When Hg2STe (space group P4/mmm) (at 3 GPa) is calculated with PW91 (remark: doubtful: it includes the strain energy of another functional's geometry), the enthalpy relative to the P4/nmm structure is 34.12 meV/atom. We ran DFT (PBE) on ZrNi (space group R-3m) (at 7.5 GPa) (remark: doubtful: it includes the strain energy of another functional's geometry) and found that its enthalpy relative to the P4/nmm structure is 177.8 meV/atom.